Computed values

orthorhombic Tl2FeSnF6 (Pmmn, orthorhombic) | r2SCAN+U | mean Bader charge (Tl): 0.85 e | mean Bader charge (Fe): 1.60 e | mean Bader charge (Sn): 1.59 e | mean Bader charge (F): -0.82 e
orthorhombic La2Cu3Ga (Imm2, orthorhombic) | DFT (r2SCAN) | field gradient Vzz (Ga): 8.64 ×10²¹ V/m² | field gradient's asymmetry (Ga): 0.45 | quadrupole coupling size (Ga): 35.7 MHz | highest NQR line (Ga): 18.5 MHz
orthorhombic SrAg3Au (Cmcm, orthorhombic) | DFT (r2SCAN) | absorption of a small sphere in water (400 to 700 nm): 40 μm²/μm³ | absorption of a small sphere in water (700 to 1350 nm): 6.0 μm²/μm³
orthorhombic VB3 (Amm2, orthorhombic) | DFT (r2SCAN) | permittivity at 633 nm (ε1): -0.96 | permittivity at 633 nm (ε2): 18
monoclinic MgZnF4 (C2/m, monoclinic) | r2SCAN+rVV10 shifted to the HSE06 gap | refractive index at long wavelengths: 1.43 | electronic permittivity: 2.03 | refractive index at 589 nm: 1.43 | birefringence at long wavelengths: 0.039 | birefringence at 589 nm: 0.040 | Abbe number: 100; vs experiment: MgZnF4 (phase not stated): refractive index 1.41 (at 589 nm, greatest principal value)
monoclinic Zr4Ni2In5 (P2/m, monoclinic) | DFT (r2SCAN) | elastic constant (C11): 169 GPa | elastic constant (C12): 66.6 GPa | elastic constant (C13): 60.0 GPa | elastic constant (C22): 145 GPa | elastic constant (C23): 80.6 GPa | elastic constant (C33): 189 GPa
triclinic Ho2Te5O13 (P-1, triclinic) | r2SCAN+rVV10 shifted to the HSE06 gap | refractive index at long wavelengths: 2.08 | electronic permittivity: 4.34 | refractive index at 589 nm: 2.15 | birefringence at long wavelengths: 0.062 | birefringence at 589 nm: 0.070 | Abbe number: 25
La2GeSi2 (Cmcm) | DFT (r2SCAN) | log moment slope with log volume: -0.35 | hydrostatic bulk modulus: 71.9 GPa
HfZr2Ni4Bi2Sb2 (I-42m) | DFT (r2SCAN) | quadrupole coupling size (Sb): 87.6 MHz | highest NQR line (Sb): 23.4 MHz
V3O5 (P2/c) | r2SCAN+U | elastic constant (C11): 359 GPa | elastic constant (C12): 142 GPa | elastic constant (C13): 151 GPa | elastic constant (C22): 356 GPa | elastic constant (C23): 132 GPa | elastic constant (C33): 331 GPa
Cu2MnGeTe2S2 (Fmm2) | DFT (r2SCAN) | hole mass (along a): 0.23 m_e | hole mass (along b): 2.1 m_e | hole mass (along c): 2.5 m_e
LaSc3Fe (Pm-3m) | DFT (r2SCAN) | interband ε2 (3 eV): 12 | interband ε2 (5 eV): 6.0